Computed values

Crystal  System  Functional  Remark  Quadrupole coupling C_Q of ¹⁷O [MHz]
amorphous InGaZnO4 of low density (5.24 g/cm³)  O atom (bonded to 2 In and 1 Zn; 3.49 Å from the defect) at interstitial H (charge -1; as a hydroxyl; nearest metals Zn at 2.5 Å, In at 2.7 Å, In at 2.7 Å, Zn at 3.1 Å and In at 3.3 Å)  HSE06 on r2SCAN geometries  such values missed their lab check; a learned potential made the glass; it may ionize in a larger cell; metals trap two of the electrons, and in HSE06 such forms are almost never as stable as charge +1; includes a lasting rearrangement of the glass  6.09